monoclinic Pr2SiO4Te was studied in r2SCAN meta-GGA, where its C46 equals 0.5 GPa.
Within r2SCAN meta-GGA, CuNiMnS4 (Imma) is found to have a C44 of 50.9 GPa, a C55 of 47.9 GPa and a C66 of 33.0 GPa.
Within r2SCAN meta-GGA, Ba4Mg3Au (P4/mmm) is found to have a C11 of 31.8 GPa, a C12 of 12.8 GPa, a C13 of 16.0 GPa, a C33 of 27.5 GPa, a C44 of 13.3 GPa and a C66 of 15.7 GPa.
Within r2SCAN meta-GGA, SrZn4Ga3 (P4/mmm) is found to have a C11 of 116 GPa, a C12 of 23.4 GPa, a C13 of 46.3 GPa, a C33 of 112 GPa, a C44 of 25.1 GPa and a C66 of 23.5 GPa.
Within r2SCAN meta-GGA, KMo2SbO8 (P-1) is found to have a C45 of -3.9 GPa, a C46 of 2.8 GPa and a C56 of -0.1 GPa.
Sc2Ni2Pd (P4/mbm) was studied in r2SCAN meta-GGA, where its C11 equals 169 GPa, its C12 equals 123 GPa, its C13 equals 99.7 GPa, its C33 equals 147 GPa, its C44 equals 49.2 GPa and its C66 equals 33.3 GPa.
CuP4N7 (Pmn2_1) was studied in r2SCAN meta-GGA, where its C11 equals 288 GPa, its C12 equals 96.7 GPa, its C13 equals 44.6 GPa, its C22 equals 337 GPa, its C23 equals 37.4 GPa and its C33 equals 266 GPa.
LaAs2P (Pm) was studied in r2SCAN meta-GGA, where its C11 equals 115 GPa, its C12 equals 46.2 GPa, its C13 equals 43.1 GPa, its C22 equals 122 GPa, its C23 equals 29.1 GPa and its C33 equals 125 GPa.